{"formula": "aqueous SiH(OH)2-H + F⁻ reaction (Si–H scission)", "case": "3 additional explicit H₂O, etchant at 1 mol L⁻¹, associative reaction path", "xc": "ωB97M-V/C-PCM//B3LYP-D4", "remark": "this method missed its lab check", "Gibbs free energy of the reactant complex relative to the separated reactants at 25 °C [kJ/mol]": 10.1, "first transition-state free energy referenced to the reactants at infinite separation (silicon–fluorine bond formation, 25 °C) [kJ/mol]": 39.8, "G_rel of the 1st intermediate (adduct, T = 25 °C, referenced to separated reactants) [kJ/mol]": 20.6, "ΔG(isolated reactants → transition state 2) for cleavage of the Si–H bond at 25 °C [kJ/mol]": 63.1, "ΔG(IM2) relative to isolated reactants (bond cleaved, new group on central atom, T = 25 °C) [kJ/mol]": 41.7, "Gibbs free energy of the product complex relative to the separated reactants at 25 °C [kJ/mol]": -68.4}
{"formula": "Si–N bond cleavage by F⁻ in the silicon nitride cluster model SiF3-N(SiH3)2 in aqueous solution", "case": "no additional explicit waters, 1 M etchant, associative pathway", "xc": "LC-ωPBE-D3(BJ)/SMD//B3LYP-D4", "remark": "this method missed its lab check; with so few waters the separated reactants lie too high, so the etchant seems too reactive", "Gibbs free energy of the reactant complex relative to the separated reactants at 25 °C [kJ/mol]": 20.5, "first transition-state free energy referenced to the reactants at infinite separation (silicon–fluorine bond formation, 25 °C) [kJ/mol]": 27.3, "free energy of the adduct intermediate relative to the isolated reactants at 25 °C [kJ/mol]": -108.8, "Gibbs free energy of the product complex relative to the separated reactants at 25 °C [kJ/mol]": 69.4}
{"formula": "the aqueous cleavage of the W-O bond of WO2(OH)-OWO2OH (a cluster model of WO3) by HF", "case": "3 further explicit waters, etchant at 1 mol/L, a path on which the metal first binds the new group", "xc": "ωB97M-V/C-PCM//B3LYP-D4", "remark": "this method missed its lab check; includes the metal's uptake of water; the metal may hold too few waters; forms with a further bridge, which can be much lower, were left out", "Gibbs free energy of the reactant complex relative to the separated reactants at 25 °C [kJ/mol]": -40.7, "Gibbs free energy of the first intermediate (bond intact, new non-water ligand on the metal) relative to the separated reactants at 25 °C [kJ/mol]": -98.0, "ΔG‡(TS2, H transfer) measured from the separated reactants at 25 °C [kJ/mol]": -24.6, "G(INT2) − G(separated reactants) at 25 °C (bond intact, new non-aqua ligand on the metal) [kJ/mol]": -75.8, "ΔG‡ for W-O bond cleavage via TS3 measured from the separated reactants at 25 °C [kJ/mol]": -42.0}
{"formula": "cleavage of the Zn–Se bond by HF in water for the Zn(OH)(H2O)2-SeH cluster model of ZnSe", "case": "microsolvated by 3 extra waters, 1 mol/L etchant, metal binds the entering ligand first", "xc": "ωB97M-V/SMD//B3LYP-D4", "remark": "this method missed its lab check; includes the metal's uptake of water; the metal may hold too few waters", "Gibbs free energy of the reactant complex relative to the separated reactants at 25 °C [kJ/mol]": -33.4, "first transition-state free energy referenced to the reactants at infinite separation (zinc–fluorine bond formation, 25 °C) [kJ/mol]": -14.7, "G_rel of the intermediate after coordination of a new non-water ligand to the metal and before bond cleavage (25 °C, reference: separated reactants) [kJ/mol]": -40.8, "ΔG(isolated reactants → transition state 2) for cleavage of the Zn–Se bond at 25 °C [kJ/mol]": 18.2, "Gibbs free energy of the product complex relative to the separated reactants at 25 °C [kJ/mol]": -3.6}
{"formula": "Si–N bond cleavage in the silicon nitride cluster model Si(NH2)(OH)2-N(SiH3)2 by HF with HCl in aqueous solution", "case": "microsolvated by 3 additional H2O, c(preassociated etchant) = 1 mol/L, associative path", "xc": "ωB97M-V/SMD//B3LYP-D4", "remark": "this method missed its lab check", "Gibbs free energy of the reactant complex relative to the separated reactants at 25 °C [kJ/mol]": -28.6, "first transition-state free energy referenced to the reactants at infinite separation (silicon–fluorine bond formation, 25 °C) [kJ/mol]": -8.5, "G_rel of the 1st intermediate (adduct, T = 25 °C, referenced to separated reactants) [kJ/mol]": -41.6, "ΔG‡(TS2, H transfer) measured from the separated reactants at 25 °C [kJ/mol]": -18.5, "ΔG of the second intermediate vs. separated reactants (adduct, 25 °C) [kJ/mol]": -56.4, "ΔG‡ for Si-N bond cleavage via TS3 measured from the separated reactants at 25 °C [kJ/mol]": -46.2}
{"formula": "aqueous cleavage of the Si-O bond of Si(CH3)2(OH)-OSiH3 (a cluster model of a low-k organosilicate) by HO2⁻ with its O-O bond intact", "case": "3 additional explicit H₂O, etchant at 1 mol L⁻¹, associative reaction path", "xc": "ωB97M-V/C-PCM//B3LYP-D4", "remark": "this method missed its lab check", "Gibbs free energy of the reactant complex relative to the separated reactants at 25 °C [kJ/mol]": -5.7, "first transition-state free energy referenced to the reactants at infinite separation (silicon–oxygen bond formation, 25 °C) [kJ/mol]": 37.1, "free energy of the adduct intermediate relative to the isolated reactants at 25 °C [kJ/mol]": 28.1, "ΔG(isolated reactants → transition state 2) for cleavage of the Si–O bond at 25 °C [kJ/mol]": 49.8, "Gibbs free energy of the product complex relative to the separated reactants at 25 °C [kJ/mol]": 4.1}
{"formula": "hydrolytic cleavage of the silicon–germanium bond of the SiGe model compound Si(OH)3-GeH3 facilitated by aqueous H3PO4", "case": "3 additional explicit H₂O, etchant at 1 mol L⁻¹, associative reaction path", "xc": "ωB97M-V/C-PCM//B3LYP-D4", "remark": "this method missed its lab check", "Gibbs free energy of the reactant complex relative to the separated reactants at 25 °C [kJ/mol]": 11.4, "first transition-state free energy referenced to the reactants at infinite separation (silicon–oxygen bond formation, 25 °C) [kJ/mol]": 70.6, "G_rel of the 1st intermediate (adduct, T = 25 °C, referenced to separated reactants) [kJ/mol]": 70.2, "Gibbs free energy of TS2 (Si–Ge bond cleavage with H transfer) relative to the separated reactants at 25 °C [kJ/mol]": 86.7, "ΔG(IM2) relative to isolated reactants (bond cleaved, new group on central atom, T = 25 °C) [kJ/mol]": 70.0, "free energy at 25 °C of the third activated complex (2 hydrogen transfers) with the separated reactants taken as zero [kJ/mol]": 72.0}
{"formula": "OH⁻ attack on Si(SiH3)3–Br (molecular model of silicon after a halogen etch) in water with rupture of the Si–Br bond", "case": "microsolvated by 2 additional H2O, c(etchant) = 1 mol/L, direct path without an adduct", "xc": "ωB97M-V/SMD//B3LYP-D4", "remark": "this method missed its lab check", "Gibbs free energy of the reactant complex relative to the separated reactants at 25 °C [kJ/mol]": 29.8, "Gibbs free energy of the product complex relative to the separated reactants at 25 °C [kJ/mol]": -97.0}
{"formula": "HF2⁻-driven scission of the Hf–O bond of Hf(OH)3–OY(OH)2(H2O), a cluster model of doped or mixed HfO2, in aqueous solution", "case": "microsolvated by 3 extra waters, 1 mol/L etchant, metal binds the entering ligand first", "xc": "LC-ωPBE-D3(BJ)/SMD//B3LYP-D4", "remark": "this method missed its lab check; includes the metal's uptake of water; the metal may hold too few waters; forms with a further bridge, which can be much lower, were left out", "Gibbs free energy of the reactant complex relative to the separated reactants at 25 °C [kJ/mol]": -109.4, "free energy of the second transition state (formation of the Hf–F bond) relative to the isolated reactants at 25 °C [kJ/mol]": -99.8, "G(INT2) − G(separated reactants) at 25 °C (bond intact, new non-aqua ligand on the metal) [kJ/mol]": -176.6, "ΔG‡ for Hf-O bond cleavage via TS3 measured from the separated reactants at 25 °C [kJ/mol]": -103.4}
{"formula": "peroxyacetic acid oxidation of the Si-Si bond in SiF3-Si(SiH3)2GeH3, a cluster model of SiGe, in water", "case": "3 more waters included explicitly, 1 mol dm⁻³ etchant, oxidation proceeds stepwise", "xc": "ωB97M-V/C-PCM//B3LYP-D4", "remark": "this method missed its lab check", "Gibbs free energy of the reactant complex relative to the separated reactants at 25 °C [kJ/mol]": 30.8, "Gibbs free energy of the first transition state (Si-O bond formation and H transfer) relative to the separated reactants at 25 °C [kJ/mol]": 43.7, "free energy of the adduct intermediate relative to the isolated reactants at 25 °C [kJ/mol]": 36.9, "ΔG(TS2) vs. separated reactants (Si–O formation, Si–Si and O–O scission, H transfer, 25 °C) [kJ/mol]": 53.5, "Gibbs free energy of the product complex relative to the separated reactants at 25 °C [kJ/mol]": -467.0}
{"formula": "the aqueous cleavage of the Y-O bond of Y(OH)F(H2O)-OY(OH)2(H2O) (a cluster model of Y2O3) by acid hydrolysis with H3O⁺", "case": "3 further explicit waters, etchant at 1 mol/L, hydrolysis", "xc": "ωB97M-V/SMD//B3LYP-D4", "remark": "this method missed its lab check; includes the metal's uptake of water; the metal may hold too few waters; forms with a further bridge, which can be much lower, were left out", "Gibbs free energy of the reactant complex relative to the separated reactants at 25 °C [kJ/mol]": -142.9, "ΔG‡ (Y–O cleavage, 25 °C, vs. separated reactants) [kJ/mol]": -92.2, "Gibbs free energy of the product complex relative to the separated reactants at 25 °C [kJ/mol]": -105.6}
{"formula": "OH⁻ attack on a SiH(GeH3)(SiH3)-GeH3 cluster representing SiGe with Si–Ge bond rupture in aqueous medium", "case": "3 additional explicit H₂O, etchant at 1 mol L⁻¹, associative reaction path", "xc": "r2SCAN-D4/SMD//B3LYP-D4", "remark": "this method missed its lab check", "Gibbs free energy of the reactant complex relative to the separated reactants at 25 °C [kJ/mol]": 28.3, "first transition-state free energy referenced to the reactants at infinite separation (silicon–oxygen bond formation, 25 °C) [kJ/mol]": 52.2, "G_rel of the 1st intermediate (adduct, T = 25 °C, referenced to separated reactants) [kJ/mol]": 30.1, "ΔG(IM2) relative to isolated reactants (bond cleaved, new group on central atom, T = 25 °C) [kJ/mol]": 26.9, "free energy of the third activated complex (H transfer) relative to the sum of the individual reactant free energies at 25 °C [kJ/mol]": 23.9, "Gibbs free energy of the product complex relative to the separated reactants at 25 °C [kJ/mol]": -40.5}
{"formula": "H2PO4⁻ attack on a Si(OSiH3)3-OSiH3 cluster representing SiO2 with Si–O bond rupture in aqueous medium", "case": "3 additional explicit H₂O, etchant at 1 mol L⁻¹, associative reaction path", "xc": "PBE0-D3(BJ)/SMD//B3LYP-D4", "remark": "this method missed its lab check", "Gibbs free energy of the reactant complex relative to the separated reactants at 25 °C [kJ/mol]": 26.0, "first transition-state free energy referenced to the reactants at infinite separation (silicon–oxygen bond formation, 25 °C) [kJ/mol]": 61.1, "free energy of the adduct intermediate relative to the isolated reactants at 25 °C [kJ/mol]": 38.3, "Gibbs free energy of TS2 (Si–O bond cleavage with H transfer) relative to the separated reactants at 25 °C [kJ/mol]": 57.5, "Gibbs free energy of the product complex relative to the separated reactants at 25 °C [kJ/mol]": 17.2}
{"formula": "SiH2(OH)-SiH3 silicon model cluster with its Si-Si bond oxidized by CH3C(O)OOH + HF in aqueous solution", "case": "nonconcerted oxidation, 3 additional explicit H₂O, 1 M preformed etchant complex", "xc": "ωB97M-V/C-PCM//B3LYP-D4", "remark": "this method missed its lab check", "Gibbs free energy of the reactant complex relative to the separated reactants at 25 °C [kJ/mol]": 35.7, "Gibbs free energy of the first transition state (Si-O bond formation and H transfer) relative to the separated reactants at 25 °C [kJ/mol]": 69.1, "free energy of the adduct intermediate relative to the isolated reactants at 25 °C [kJ/mol]": 66.8, "Gibbs free energy change from the free reactants to the second transition state (Si–O bond forms as the Si–Si and O–O bonds break, with 3 hydrogen transfers) at 25 °C [kJ/mol]": 90.3, "Gibbs free energy of the product complex relative to the separated reactants at 25 °C [kJ/mol]": -520.9}
{"formula": "aqueous Si(NHSiH3)(OSiH3)(OH)-OSiH3 + HF reaction (Si–O cleavage, silicon oxynitride cluster model)", "case": "3 additional explicit H₂O, etchant at 1 mol L⁻¹, associative reaction path", "xc": "PBE0-D3(BJ)/SMD//B3LYP-D4", "remark": "this method missed its lab check", "Gibbs free energy of the reactant complex relative to the separated reactants at 25 °C [kJ/mol]": 16.2}
{"formula": "oxidative attack of aqueous H2SO5 on the Si–C bond of the Si(OH)2F-CH3 cluster used to model a low-κ organosilicate", "case": "nonconcerted oxidation, 3 additional explicit H₂O, 1 M preformed etchant complex", "xc": "PBE0-D3(BJ)/SMD//B3LYP-D4", "remark": "this method missed its lab check", "Gibbs free energy of the reactant complex relative to the separated reactants at 25 °C [kJ/mol]": 9.2, "free energy of the adduct intermediate relative to the isolated reactants at 25 °C [kJ/mol]": 65.3, "free energy of the second transition state with respect to the isolated reactants, C–O bond making, Si–C bond breaking, O–O bond breaking and H transfer, 25 °C [kJ/mol]": 125.6, "Gibbs free energy of the product complex relative to the separated reactants at 25 °C [kJ/mol]": -317.7}
{"formula": "the aqueous oxidation of the Si-Si bond of SiH2-SiH2 in the ring SiH2(SiH2)5 (a cluster model of amorphous silicon) by H2O2", "case": "3 further explicit waters, etchant at 1 mol/L, multistep oxidation", "xc": "LC-ωPBE-D3(BJ)/SMD//B3LYP-D4", "remark": "this method missed its lab check", "Gibbs free energy of the reactant complex relative to the separated reactants at 25 °C [kJ/mol]": 29.8, "free energy of the adduct intermediate relative to the isolated reactants at 25 °C [kJ/mol]": 112.4, "ΔG(TS2) vs. separated reactants (Si–O formation, Si–Si and O–O scission, H transfer, 25 °C) [kJ/mol]": 150.3, "Gibbs free energy of the product complex relative to the separated reactants at 25 °C [kJ/mol]": -442.5}
{"formula": "Ge-H bond breaking of GeH(SiH3)2-H, modeling SiGe, by HF together with H3O⁺ in aqueous medium", "case": "direct mechanism with no adduct intermediate, 3 additional explicit waters, preformed etchant complex at 1 mol/L", "xc": "r2SCAN-D4/SMD//B3LYP-D4", "remark": "this method missed its lab check", "Gibbs free energy of the reactant complex relative to the separated reactants at 25 °C [kJ/mol]": 35.8, "ΔG(separated reactants → TS) at 25 °C for Ge–H rupture accompanied by Ge–F formation and 3 H transfers [kJ/mol]": 125.5, "Gibbs free energy of the product complex relative to the separated reactants at 25 °C [kJ/mol]": 24.0}
{"formula": "oxidation of the Ge–Si bond in GeH(SiH3)2-SiH3 (a cluster model of SiGe) by aqueous H2O2 in the presence of F⁻", "case": "nonconcerted oxidation, 3 additional explicit H₂O, 1 M preformed etchant complex", "xc": "LC-ωPBE-D3(BJ)/SMD//B3LYP-D4", "remark": "this method missed its lab check", "Gibbs free energy of the reactant complex relative to the separated reactants at 25 °C [kJ/mol]": 24.7, "first transition-state free energy referenced to the reactants at infinite separation (silicon–fluorine bond formation, 25 °C) [kJ/mol]": 53.1, "ΔG of the pre-cleavage intermediate measured from the separated reactants at 25 °C [kJ/mol]": 49.9, "Gibbs energy of the second transition state relative to the separated reactants (Ge-O forms, Si-O forms, Ge-Si breaks, O-O breaks and H transfer, 25 °C) [kJ/mol]": 133.8, "Gibbs free energy of the product complex relative to the separated reactants at 25 °C [kJ/mol]": -389.9}
{"formula": "Si–Ge bond oxidation in SiH2(GeH3)-GeH3 (SiGe model cluster) by aqueous HO2⁻", "case": "6 more waters included explicitly, 1 mol dm⁻³ etchant, oxidation proceeds stepwise", "xc": "r2SCAN-D4/SMD//B3LYP-D4", "remark": "this method missed its lab check", "Gibbs free energy of the reactant complex relative to the separated reactants at 25 °C [kJ/mol]": 23.0, "first transition-state free energy referenced to the reactants at infinite separation (silicon–oxygen bond formation, 25 °C) [kJ/mol]": 41.0, "free energy of the adduct intermediate relative to the isolated reactants at 25 °C [kJ/mol]": 23.0, "Gibbs free energy of TS2 (Ge–O bond formation, Si–Ge and O–O bond cleavage, H transfer) relative to the separated reactants at 25 °C [kJ/mol]": 24.4, "Gibbs free energy of the product complex relative to the separated reactants at 25 °C [kJ/mol]": -406.2}
{"formula": "the aqueous cleavage of the Si-N bond of Si(SiH3)3-NHSiH3 (a cluster model of silicon-rich nitride) by water", "case": "3 further explicit waters, in pure water, associative path", "xc": "PBE0-D3(BJ)/SMD//B3LYP-D4", "remark": "this method missed its lab check", "Gibbs free energy of the reactant complex relative to the separated reactants at 25 °C [kJ/mol]": 19.0, "free energy of the adduct intermediate relative to the isolated reactants at 25 °C [kJ/mol]": 95.0, "Gibbs free energy of the product complex relative to the separated reactants at 25 °C [kJ/mol]": -3.4}
{"formula": "Si-N bond-breaking reaction in wet etching of silicon nitride (modeled as a Si(NH2)(OH)2-N(SiH3)2 cluster) by aqueous HF2⁻ with NH4⁺", "case": "microsolvated by 3 additional H2O, c(preassociated etchant) = 1 mol/L, associative path", "xc": "ωB97M-V/SMD//B3LYP-D4", "remark": "this method missed its lab check", "Gibbs free energy of the reactant complex relative to the separated reactants at 25 °C [kJ/mol]": 8.5, "first transition-state free energy referenced to the reactants at infinite separation (silicon–fluorine bond formation, 25 °C) [kJ/mol]": 22.7, "G_rel of the 1st intermediate (adduct, T = 25 °C, referenced to separated reactants) [kJ/mol]": -20.8, "free energy of the second transition state (formation of the Si–F bond) relative to the isolated reactants at 25 °C [kJ/mol]": 13.1, "ΔG of the second intermediate vs. separated reactants (adduct, 25 °C) [kJ/mol]": -23.0, "free energy of the third activated complex (H transfer) relative to the sum of the individual reactant free energies at 25 °C [kJ/mol]": -0.1}
{"formula": "the aqueous cleavage of the Si-C bond of SiF3-CH=CH2 (a cluster model of a low-k film, as made or after a plasma) by water", "case": "3 further explicit waters, in pure water, associative path", "xc": "ωB97M-V/SMD//B3LYP-D4", "remark": "this method missed its lab check", "Gibbs free energy of the reactant complex relative to the separated reactants at 25 °C [kJ/mol]": 27.0, "first transition-state free energy referenced to the reactants at infinite separation (silicon–oxygen bond formation, 25 °C) [kJ/mol]": 30.8, "G_rel of the 1st intermediate (adduct, T = 25 °C, referenced to separated reactants) [kJ/mol]": 21.3, "ΔG‡(TS2, H transfer) measured from the separated reactants at 25 °C [kJ/mol]": 21.7, "ΔG of the second intermediate vs. separated reactants (adduct, 25 °C) [kJ/mol]": 21.6, "Gibbs energy of the third transition state relative to the separated reactants (Si-O forms, Si-C breaks and 2 H transfers, 25 °C) [kJ/mol]": 117.8}
{"formula": "F⁻-induced Si-N bond cleavage of SiF2-NH within the SiF2NH(SiH2NH)3 ring in aqueous solution, modelling silicon nitride", "case": "3 additional explicit H₂O, etchant at 1 mol L⁻¹, associative reaction path", "xc": "LC-ωPBE-D3(BJ)/SMD//B3LYP-D4", "remark": "this method missed its lab check", "Gibbs free energy of the reactant complex relative to the separated reactants at 25 °C [kJ/mol]": 26.3, "Gibbs free energy of the first transition state (Si-O bond formation and H transfer) relative to the separated reactants at 25 °C [kJ/mol]": 58.9, "G_rel of the 1st intermediate (adduct, T = 25 °C, referenced to separated reactants) [kJ/mol]": 29.4, "ΔG‡(TS2, H transfer) measured from the separated reactants at 25 °C [kJ/mol]": 45.4, "ΔG of the second intermediate vs. separated reactants (adduct, 25 °C) [kJ/mol]": 15.1, "Gibbs free energy of the third intermediate (adduct) relative to the separated reactants at 25 °C [kJ/mol]": 14.9}
{"formula": "OH⁻ attack on an In(OH)2(H2O)-PH2 cluster representing InP with In–P bond rupture in aqueous medium", "case": "4 extra explicit H2O, [etchant] = 1 M, hydrolysis pathway", "xc": "PBE0-D3(BJ)/SMD//B3LYP-D4", "remark": "this method missed its lab check; includes the metal's uptake of water; the metal may hold too few waters", "Gibbs free energy of the reactant complex relative to the separated reactants at 25 °C [kJ/mol]": -42.2, "first transition-state Gibbs energy relative to separated reactants for In–P bond breaking at 25 °C [kJ/mol]": 65.9, "free energy of the intermediate referenced to the isolated reactants, bond broken with no new group other than water on the metal, T = 25 °C [kJ/mol]": 53.5, "ΔG‡(TS2, H transfer) measured from the separated reactants at 25 °C [kJ/mol]": 57.7, "Gibbs free energy of the product complex relative to the separated reactants at 25 °C [kJ/mol]": -0.3}
{"formula": "breaking of the Al-O bond in a cluster model of Al2O3, AlCl2(H2O)-OAl(OH)2(H2O), by aqueous H2O2 along a pathway that preserves the latter's O-O bond", "case": "microsolvated by 3 extra waters, 1 mol/L etchant, metal binds the entering ligand first", "xc": "ωB97M-V/SMD//B3LYP-D4", "remark": "this method missed its lab check; includes the metal's uptake of water; the metal may hold too few waters; forms with a further bridge, which can be much lower, were left out", "Gibbs free energy of the reactant complex relative to the separated reactants at 25 °C [kJ/mol]": -30.7, "Gibbs free energy of the first transition state (Al-O bond formation and H transfer) relative to the separated reactants at 25 °C [kJ/mol]": 8.8, "G_rel of the intermediate after coordination of a new non-water ligand to the metal and before bond cleavage (25 °C, reference: separated reactants) [kJ/mol]": -25.1, "ΔG(isolated reactants → transition state 2) for cleavage of the Al–O bond at 25 °C [kJ/mol]": 22.3, "Gibbs free energy of the product complex relative to the separated reactants at 25 °C [kJ/mol]": -2.3}
{"formula": "the aqueous cleavage of the Si-Ge bond of SiH2-Ge on an edge of a ten-atom cage cut from silicon and capped with H, as on a (100) face, with Si elsewhere (a cluster model of SiGe) by HF2⁻", "case": "3 further explicit waters, etchant at 1 mol/L, associative path", "xc": "LC-ωPBE-D3(BJ)/SMD//B3LYP-D4", "remark": "this method missed its lab check", "Gibbs free energy of the reactant complex relative to the separated reactants at 25 °C [kJ/mol]": 27.0, "first transition-state free energy referenced to the reactants at infinite separation (silicon–fluorine bond formation, 25 °C) [kJ/mol]": 67.7, "G_rel of the 1st intermediate (adduct, T = 25 °C, referenced to separated reactants) [kJ/mol]": 60.2, "ΔG(IM2) relative to isolated reactants (bond cleaved, new group on central atom, T = 25 °C) [kJ/mol]": 87.5, "free energy of the third activated complex (H transfer) relative to the sum of the individual reactant free energies at 25 °C [kJ/mol]": 80.5, "Gibbs free energy of the product complex relative to the separated reactants at 25 °C [kJ/mol]": -13.8}
{"formula": "H3PO4-mediated scission of the Si–O bond of Si(CF3)(OH)2-OSiH3, a cluster model of a low-κ film or a silane monolayer, in water", "case": "3 additional explicit H₂O, etchant at 1 mol L⁻¹, associative reaction path", "xc": "LC-ωPBE-D3(BJ)/SMD//B3LYP-D4", "remark": "this method missed its lab check", "Gibbs free energy of the reactant complex relative to the separated reactants at 25 °C [kJ/mol]": 19.8, "first transition-state free energy referenced to the reactants at infinite separation (silicon–oxygen bond formation, 25 °C) [kJ/mol]": 33.8, "G_rel of the 1st intermediate (adduct, T = 25 °C, referenced to separated reactants) [kJ/mol]": 25.7, "ΔG of the second intermediate vs. separated reactants (adduct, 25 °C) [kJ/mol]": 37.5, "ΔG‡ for Si-O bond cleavage via TS3 measured from the separated reactants at 25 °C [kJ/mol]": 51.4, "Gibbs free energy of the product complex relative to the separated reactants at 25 °C [kJ/mol]": 28.1}
{"formula": "aqueous cleavage of the Si-Si bond of SiF3-SiH2PH2 (a cluster model of phosphorus-doped silicon) by HF", "case": "3 additional explicit H₂O, etchant at 1 mol L⁻¹, associative reaction path", "xc": "ωB97M-V/C-PCM//B3LYP-D4", "remark": "this method missed its lab check", "Gibbs free energy of the reactant complex relative to the separated reactants at 25 °C [kJ/mol]": 33.6, "Gibbs energy of the first transition state relative to the separated reactants (Si-F forms, Si-O forms and H transfer, 25 °C) [kJ/mol]": 59.0, "free energy of the adduct intermediate relative to the isolated reactants at 25 °C [kJ/mol]": 50.5, "TS2 free energy referenced to the infinitely separated reactants (Si–Si bond rupture and H transfer, 25 °C) [kJ/mol]": 124.9, "Gibbs free energy of the product complex relative to the separated reactants at 25 °C [kJ/mol]": -88.5}
{"formula": "Si–O bond-breaking reaction of the SiO2 model cluster Si(OH)F2-OSi(OH)3 with HF and H3PO4 in water", "case": "microsolvated by 3 additional H2O, c(preassociated etchant) = 1 mol/L, associative path", "xc": "PBE0-D3(BJ)/SMD//B3LYP-D4", "remark": "this method missed its lab check", "Gibbs free energy of the reactant complex relative to the separated reactants at 25 °C [kJ/mol]": 4.2, "Gibbs free energy of the first transition state (Si-F bond formation and H transfer) relative to the separated reactants at 25 °C [kJ/mol]": 30.3, "G_rel of the 1st intermediate (adduct, T = 25 °C, referenced to separated reactants) [kJ/mol]": -0.4, "ΔG of the second intermediate vs. separated reactants (adduct, 25 °C) [kJ/mol]": 34.1, "ΔG‡ for Si-O bond cleavage via TS3 measured from the separated reactants at 25 °C [kJ/mol]": 35.2, "Gibbs free energy of the product complex relative to the separated reactants at 25 °C [kJ/mol]": 26.1}